First-principles data

Q: What does r2SCAN give for the (100) KCO2H surface [Cmcm] (8.8-Å-thick slab)?
A: The surface energy σ is 0.32 J m⁻².

Task: estimate the r2SCAN+rVV10 result for the (0001) face of magnesium nickel oxide MgNiO3 [R-3] (4.5-Å-thick slab).
Answer: surface energy σ 1.36 J m⁻²

Q: What does r2SCAN give for the (110) face of BaSr4Ca intermetallic [P4/mmm] (10.0-Å-thick slab) (remark: doubtful: the cells may differ in a second way, such as a distortion that only some of them made, so their differences needn't come from the stated change)?
A: The surface energy σ is 0.39 J m⁻².

Task: estimate the PBEsol result for the (100) face of Ru5Ir4 intermetallic [I4/mmm] (4.0-Å-thick slab).
Answer: surface energy σ 3.31 J m⁻²

Q: What does HISS give for the (100) face of TiTa2W2Mo4 intermetallic [C2/m] (6.4-Å-thick slab) (remark: doubtful: it includes the strain energy of another functional's geometry)?
A: The surface energy σ is 3.63 J m⁻².

Task: estimate the HSE06 result for the (11-20) face of BaPdAgZn intermetallic [R3m] (4.5-Å-thick slab) (remark: doubtful: it includes the strain energy of another functional's geometry).
Answer: surface energy σ 0.64 J m⁻²

Q: What does r2SCAN give for the (100) surface of SrZn2Sn2 [P21/m] (9.4 Å film)?
A: The surface energy σ is 0.63 J m⁻².

Task: estimate the PET-OMAD-S (machine-learned potential) result for the (110) face of RuRhZnSn intermetallic [F-43m] (6.5-Å-thick slab).
Answer: surface energy σ 1.64 J m⁻²

Q: What does r2SCAN+D3(BJ)-ATM+SOC give for the (010) surface of Cu2HgGeSSe3 [Cm] (16.1 Å film) (remark: doubtful: it includes the strain energy of another functional's geometry)?
A: The surface energy σ is 0.60 J m⁻².

Q: What does r2SCAN give for the (11-20) face of MgAu2ZnAl intermetallic [P3m1] (4.4-Å-thick slab)?
A: The surface energy σ is 0.93 J m⁻².

Q: What does r2SCAN give for the (010) tantalum diarsenide surface [C2/m] (10.1-Å-thick slab)?
A: The surface energy σ is 1.76 J m⁻².

Q: What does PBEsol give for the (11-20) face of Pt7Ni2 intermetallic [P-31m] (7.1-Å-thick slab)?
A: The surface energy σ is 2.19 J m⁻².